Computed values

Zr₅N₄ in R-3m, no. 166
functional: PET-MAD-S 1.6 (machine-learned potential)
polycrystalline shear modulus in the Voigt-Reuss-Hill approximation: 92.55 GPa
E_Hill: 233.5 GPa
elastic constant C11: 310.1 GPa
elastic constant C12: 88.03 GPa
elastic constant C13: 99.30 GPa
elastic constant C33: 275.3 GPa

Sb₂AuTe₄ in P3m1, no. 156
functional: HSE
DOS near E_F (about ±0.2 eV): 0.382 states/eV per atom

TiSn₃S₇Te in P3m1, no. 156, uniaxial strain ε = +2.4% along [11-20]
functional: r2SCAN+rVV10
energy relative to the unstrained structure: 3.886 meV per atom
uniaxial stress (tension positive): 2.325 GPa

Cs₂PbTe₂ in Ibam, no. 72
functional: AM05
calculated VBM–CBM gap: 1.68 eV

BaBi₄O₆Br₂ in I4/mmm, no. 139
functional: HSE06+D3(BJ)
ΔE_f: -1.45 eV/atom

ordered NiGe₀.₅Si₀.₅ in Pmc2₁, no. 26
functional: GGA-PBEsol
ΔE_f: -0.47 eV/atom

K₂NbVS₄ in P-6m2, no. 187
functional: GGA-PBEsol
remark: doubtful: the gap is so narrow that the bands may be inverted
electron effective mass m*: 0.88 m0

L12 SnNi₃ in Pm-3m, no. 221
functional: PBEsol+DMFT
largest paramagnetic-state d-shell local moment at long times: 0.088 μ_B
largest unscreened (instantaneous) d-shell local moment: 0.984 μ_B
quasi-particle mass in units of the bare band mass: 1.589